Simulation summary

Ag3CrF6 in R-3c, no. 167 by PBE0 → computed band gap 4.05 eV
HgGaSbTe in R3m, no. 160 by HSE06 → computed band gap 0.23 eV
KNbW6S14 in P-6, no. 174 by HSE06 → computed band gap 2.21 eV
K2PdTe2 in Immm by HSE06 → computed band gap 0.91 eV
Bi2W4SeS7Cl6 in P3, no. 143 by HSE06 → computed band gap 1.88 eV
SbO2F in P2_1/c, no. 14 by HSE06 → computed band gap 3.35 eV
V4Rh16Zn19Ge in Pm by r²SCAN → computed band gap 0.00 eV
layered alpha-LiAlO2 by DD-r2SCANH → computed band gap 10.69 eV
ZnTa2O6 in P-31m, no. 162 by r²SCAN → computed band gap 3.75 eV; vs experimental value: ZnTa2O6 (Pbcn): band gap 4.36 eV
Sr3La4Ge13 in Cmcm, no. 63 by r²SCAN → computed band gap 0.00 eV
BaLuHO2 in P4/mmm by DD-r2SCANH with spin-orbit coupling → computed band gap 4.62 eV
BaLaSbO in P4/nmm by HSE06 → computed band gap 0.55 eV